Computed values

| crystal | case | functional | remark | result |
|---|---|---|---|---|
| Pmmn copper monotelluride (001) deposited on Pca2_1 hafnium oxide (100) | - | r2SCAN+rVV10 with HSE06 band edges | this method failed a lab check: a barrier's change between two metals on one substrate | φBn 2.10 eV; φBp 3.94 eV |
| a-Hf0.8Nb0.2O2.1/gallium nitride insulator-semiconductor interface | - | r2SCAN with hybrid band edges | a learned potential made the glass; this method failed a lab check: barrier for electrons | conduction band discontinuity ΔEc (positive if higher in Hf0.8Nb0.2O2.1) 1.456 eV |
| lanthanum monogermanide/SiGe(001) Schottky junction | - | r2SCAN with HSE06 band edges | - | φBn 0.44 eV; φBp 0.60 eV |
| monolayer SnO on AuIn2(111) | - | r2SCAN+rVV10 with HSE06 band edges | this method failed a lab check: a barrier's change between two contacts, against spectra | φBn 1.666 eV; φBp 2.323 eV |
| amorphous Sc0.6Ti0.4O1.7 on SiGe | - | r2SCAN with hybrid band edges | a learned potential made the glass; this method failed its lab check | conduction band discontinuity ΔEc (positive if higher in Sc0.6Ti0.4O1.7) 1.162 eV; valence band discontinuity ΔEv (positive if higher in SiGe) 3.19 eV |
| ScCu/indium arsenide (110) Schottky junction | - | r2SCAN with HSE06 band edges | this method failed its lab check | φBn -0.67 eV; φBp 0.92 eV |
| H interstitial at the Pt(110)/β-Ga2O3(100) interface | 1.89·10¹⁴ at./cm² | HSE | a lone dopant may differ; an idealized interface; the same calculation in r2SCAN failed its lab check on Si and Ge | n-type Schottky barrier height 0.80 eV; φB,p 3.39 eV |
| Pm-3m yttrium hexaboride (111) deposited on R-3 MgPSe3(0001) | - | r2SCAN+rVV10 with HSE06 band edges | this method failed a lab check: a barrier's change between two metals on one substrate | φBn 0.46 eV; φBp 2.54 eV |
| Fm-3m yttrium monoselenide (100) deposited on P4/nmm tin monoxide (001) | - | r2SCAN+rVV10 with HSE06 band edges | this method failed a lab check: a barrier's change between two metals on one substrate | φBn -0.36 eV; φBp 0.60 eV |
| monolayer MoSi2N4 on Ta(111) | - | r2SCAN+rVV10 with HSE06 band edges | this method failed a lab check: a barrier's change between two contacts, against spectra | φBn -0.049 eV; φBp 2.426 eV |
| niobium/germanium(111) Schottky junction | - | r2SCAN with HSE06 band edges | - | φBn 0.60 eV; φBp 0.05 eV |
| hafnium nitride/zinc selenide (001) Schottky junction | - | r2SCAN with HSE06 band edges | this method failed a lab check: a barrier's change between two contacts on one III–V crystal; this method failed a lab check: a barrier's change between two nitrides or other such compounds on Si or Ge | φBn 1.21 eV; φBp 1.08 eV |
| TiO2-ended strontium titanate (001) covered by ruthenium(0001) | - | r2SCAN+rVV10 with HSE06 band edges | - | φBn 0.35 eV |
| a-Sc0.7Zr0.3O1.2N0.3/gallium nitride insulator-semiconductor interface | - | r2SCAN with hybrid band edges | a learned potential made the glass; this method failed a lab check: barrier for electrons | conduction band discontinuity ΔEc (positive if higher in Sc0.7Zr0.3O1.2N0.3) 1.148 eV |
| amorphous Si0.6Dy0.4O1.54N0.17 on GaN | - | r2SCAN with hybrid band edges | a learned potential made the glass; this method failed a lab check: barrier for electrons; 4f levels left out | conduction band discontinuity ΔEc (positive if higher in Si0.6Dy0.4O1.54N0.17) 2.961 eV |
| Pbam Ti9Se2(100) deposited on F-43m boron nitride (110) | - | r2SCAN+rVV10 with HSE06 band edges | this method failed a lab check: a barrier's change between two metals on one substrate | φBn 3.05 eV; φBp 2.74 eV |
| a-Hf0.9In0.1O1.95/gallium nitride insulator-semiconductor interface | - | r2SCAN with hybrid band edges | a learned potential made the glass; this method failed a lab check: barrier for electrons | conduction band discontinuity ΔEc (positive if higher in Hf0.9In0.1O1.95) 1.354 eV |
| Pm-3m scandium trialuminide (100) deposited on I-42d silver aluminum sulfide (101) | - | r2SCAN+rVV10 with HSE06 band edges | this method failed a lab check: a barrier's change between two metals on one substrate | φBn 1.34 eV; φBp 1.86 eV |
| F as an interstitial at the interface of NiSi2(111) on Si(111), type A | 1.95×10¹⁴ per cm² | r²SCAN | another sort of site lies lower; a nearly equal site gives another shift; a lone dopant may differ; an idealized interface; this method failed its lab check | n-type Schottky barrier height 0.54 eV; φB,p 0.24 eV |
| Pnma iron carbide (110) deposited on R-3m KNdS2(10-14) | - | r2SCAN+rVV10 with HSE06 band edges | this method failed a lab check: a barrier's change between two metals on one substrate; 4f levels left out | φBn 0.84 eV; φBp 2.24 eV |
| a-Ba0.6Sc0.4O1.2/gallium nitride insulator-semiconductor interface | - | r2SCAN with hybrid band edges | a learned potential made the glass; this method failed a lab check: barrier for electrons | conduction band discontinuity ΔEc (positive if higher in Ba0.6Sc0.4O1.2) 1.424 eV |
| lead(100) contact to 1L tin monoxide | - | r2SCAN+rVV10 with HSE06 band edges | this method failed a lab check: a barrier's change between two contacts, against spectra | φBn 1.68 eV; φBp 2.308 eV |
| NiSi(010)/Si(001) interface | - | r²SCAN | an idealized interface; this method failed its lab check | n-type Schottky barrier height 0.51 eV; φB,p 0.27 eV |
| a-Hf0.6Ca0.4O1.37N0.15/4H-SiC insulator-semiconductor interface | - | r2SCAN with hybrid band edges | a learned potential made the glass; this method failed a lab check: barrier for electrons | conduction band discontinuity ΔEc (positive if higher in Hf0.6Ca0.4O1.37N0.15) 0.392 eV |
| Ir_Ni substitutional defect at the interface between NiSi2(001) and Si(001) | 1.69·10¹⁴ at./cm² | HSE | an idealized interface; the same calculation in r2SCAN failed its lab check | n-type Schottky barrier height 0.35 eV; φB,p 0.80 eV |
| Se substituting for Si at the NiSi(212)/Si(001) interface | 1.69·10¹⁴ at./cm² | r²SCAN | an idealized interface; this method failed its lab check | n-type Schottky barrier height 0.30 eV; φB,p 0.48 eV |
| Pm-3m YbIn(110) on Fd-3m C(110) | - | r2SCAN+rVV10 with HSE06 band edges | this method failed a lab check: a barrier's change between two metals on one substrate | φBn 4.19 eV; φBp 1.12 eV |
| B substituting for Si at the TiN(001)/Si(001) interface | 1.35·10¹⁴ at./cm² | r²SCAN | an idealized interface; this method failed its lab check | n-type Schottky barrier height 0.72 eV; φB,p 0.06 eV |
| Ca5Au2/O-terminated diamond(110) Schottky junction | - | r2SCAN with HSE06 band edges | this method failed its lab check | φBn 1.58 eV; φBp 3.72 eV |
| palladium silicide/cadmium sulfide (10-10) Schottky junction | - | r2SCAN with HSE06 band edges | this method failed a lab check: a barrier's change between two contacts on one III–V crystal; this method failed a lab check: a barrier's change between two nitrides or other such compounds on Si or Ge | φBn 0.56 eV; φBp 1.60 eV |
| R-3m bismuth(01-12) deposited on C2/c strontium metasilicate (10-1) | - | r2SCAN+rVV10 with HSE06 band edges | this method failed a lab check: a barrier's change between two metals on one substrate | φBn 2.10 eV; φBp 4.36 eV |
| P4/mmm CoPt(100) deposited on F-43m aluminum phosphide (110) | - | r2SCAN+rVV10 with HSE06 band edges | this method failed a lab check: a barrier's change between two metals on one substrate | φBn 1.01 eV; φBp 1.25 eV |